Compound & Symmetry & Method & Average distance from the Mg site to its 6 nearest neighbors [Å] \\
\hline
diopside (MgCaSi2O6) & - & r2SCAN meta-GGA & 2.078 \\
monoclinic Mg2SiMoO7 & Cm, monoclinic & DFT (PBEsol) & 2.126 \\
monoclinic ordered Cd1.5Mg0.5SnO4 & Pm, monoclinic & DFT (PBEsol) & 2.199 \\
monoclinic MgSe2O5 & C2/c, monoclinic & DFT (PBEsol) & 2.096 \\